Simulation summary

| Compound | Symmetry | Theory | Remark | Result |
|---|---|---|---|---|
| orthorhombic Cr3C2(001)/β-SiB3(100) junction | - | r2SCAN+rVV10 | - | shortest nearest-neighbor distance across the interface 1.64 Å; interface dipole Δ -0.620 eV |
| Mg3TeO6 | R-3 | HSE06 | - | calculated band gap 5.10 eV |
| cubic Ir(110)/rhombohedral Bi2Te3(0001) junction | - | r2SCAN+rVV10 | - | shortest nearest-neighbor distance across the interface 2.61 Å; interface dipole Δ 0.502 eV |
| rhombohedral perovskite CsGeI3(11-20)/cubic BaSnO3(100) junction, coincidence cell 2 | - | r2SCAN+rVV10 | - | work of separation W_sep 0.243 J m-2; shortest nearest-neighbor distance across the interface 2.89 Å; interface dipole Δ 0.269 eV |
| LaOI on Sb2Te3 | - | r2SCAN+rVV10 with HSE06 band edges | this method failed a lab check: barrier for holes | hole barrier from Sb2Te3 into LaOI 1.83 eV |
| W3Ru on ZrO2 | - | r2SCAN with HSE06 band edges | a learned potential made the glass; doubtful | EF − Ev at the interface 3.78 eV |
| BaNpO3 | Pm-3m | r2SCAN | - | calculated min. direct gap 1.33 eV |
| hexagonal Mg(0001)/cubic NiAl(110) junction | - | r2SCAN+rVV10 | - | work of separation W_sep 2.00 J m-2; shortest nearest-neighbor distance across the interface 2.49 Å; Φ(Mg) − Φ(NiAl) -1.02 eV |
| R-3c IrF3(01-12) on R-3c RhF3(01-12) | - | r2SCAN+rVV10 with HSE06 band edges | - | hole barrier from IrF3 into RhF3 0.979 eV; electron barrier from RhF3 into IrF3 1.01 eV |
| monoclinic SrGa4O7(001) covered by cubic RbCl(100), coincidence cell 2 | - | r2SCAN+rVV10 with HSE06 band edges | - | hole barrier from RbCl into SrGa4O7 -0.402 eV; electron barrier from SrGa4O7 into RbCl 1.52 eV |
| monoclinic MoO2(010)/trigonal AgScSe2(10-12) junction | - | r2SCAN+rVV10 | - | shortest nearest-neighbor distance across the interface 1.99 Å; interface dipole Δ 0.876 eV |
| tetragonal Si3Ge(112) [diamond structure (110)] covered by tetragonal InGaP2(112) [zincblende (110)] | - | r2SCAN+rVV10 with HSE06 band edges | - | hole barrier from InGaP2 into Si3Ge -0.465 eV; electron barrier from Si3Ge into InGaP2 0.490 eV |
| ZrSb | P213 | r2SCAN | - | formation energy per atom -0.81 eV/atom |
| monoclinic ZrTe3(001)/fcc Cu(110) junction, coincidence cell 2 | - | r2SCAN+rVV10 | - | work of separation W_sep 1.33 J m-2; shortest nearest-neighbor distance across the interface 2.55 Å; Φ(ZrTe3) − Φ(Cu) 0.536 eV |
| delafossite PtCoO2(11-20)/cubic PbTe(100) junction | - | r2SCAN+rVV10 | this method failed a lab check: work of separation | work of separation W_sep 1.29 J m-2 |
| La2O | Fd-3m | r2SCAN | - | bulk modulus B0 56 GPa |
| Nb2ZnBa3O9 | P-3m1 | HSE06 | - | calculated band gap 4.35 eV |
| SiH on MoTeS | - | r2SCAN+rVV10 with HSE06 band edges | this method failed a lab check: barrier for holes | hole barrier from MoTeS into SiH -0.693 eV |
| I4/mmm In(110) on Fm-3m YH2(110), fit 4 | - | r2SCAN+rVV10 | - | work of separation W_sep 1.39 J m-2; shortest nearest-neighbor distance across the interface 2.45 Å; Φ(In) − Φ(YH2) 2.38 eV |
| Ga2PbO4 | Ama2 | HSE06 with spin-orbit coupling where it matters, over all directions | - | electron effective mass 0.98 m₀ |
| CaFI on GeSe | - | r2SCAN+rVV10 with HSE06 band edges | - | electron barrier from GeSe into CaFI 1.36 eV |
| cubic NaCl(100)/rhombohedral LaAlO3(01-12) junction | - | r2SCAN+rVV10 | - | shortest nearest-neighbor distance across the interface 2.24 Å |
| Fm-3m Li2S(110) on P42/mnm SnO2(110), fit 2 | - | r2SCAN+rVV10 with HSE06 band edges | - | hole barrier from Li2S into SnO2 1.61 eV; electron barrier from SnO2 into Li2S 3.08 eV |
| rhombohedral CdCl2(0001)/trigonal CaSb2O6(10-11) junction | - | r2SCAN+rVV10 | - | work of separation W_sep 0.344 J m-2; shortest nearest-neighbor distance across the interface 2.25 Å; interface dipole Δ 0.109 eV |
| rutile-type IrO2(110)/thortveitite-type Lu2Si2O7(010) junction, coincidence cell 2 | - | r2SCAN+rVV10 | - | shortest nearest-neighbor distance across the interface 2.12 Å; interface dipole Δ 1.17 eV |
| face-centered cubic Pt(111)/hexagonal HfB2(0001) junction | - | r2SCAN+rVV10 | - | work of separation W_sep 6.41 J m-2; shortest nearest-neighbor distance across the interface 2.57 Å; Φ(Pt) − Φ(HfB2) 1.04 eV |
| hexagonal Mg(10-11) contact on rhombohedral RbTmS2(10-14) | - | r2SCAN+rVV10 with HSE06 band edges | this method failed a lab check: a barrier's change between two metals on one substrate; 4f levels left out | Ec − EF at the interface 0.461 eV; EF − Ev at the interface 2.72 eV |
| cubic LaZn(110)/bcc Cs(110) junction | - | r2SCAN+rVV10 | - | work of separation W_sep 0.560 J m-2; shortest nearest-neighbor distance across the interface 3.62 Å; Φ(LaZn) − Φ(Cs) 1.04 eV |
| cubic SiGe(110)/cubic GaAs(100) junction, coincidence cell 2 | - | r2SCAN+rVV10 | - | shortest nearest-neighbor distance across the interface 2.32 Å |
| I-42d MgGeP2(001) on F-43m GaAs(110), fit 2 | - | r2SCAN+rVV10 with HSE06 band edges | - | hole barrier from MgGeP2 into GaAs -0.547 eV; electron barrier from GaAs into MgGeP2 0.232 eV |
| tetragonal ZrH2(101) contact on orthorhombic Ba3P4(100), coincidence cell 3 | - | r2SCAN+rVV10 with HSE06 band edges | this method failed a lab check: a barrier's change between two metals on one substrate | Ec − EF at the interface 0.313 eV; EF − Ev at the interface 0.758 eV |
| Pm-3m FeCo(110) on F-43m GaN(110) | - | r2SCAN+rVV10 | - | shortest nearest-neighbor distance across the interface 1.92 Å; interface dipole Δ 0.478 eV |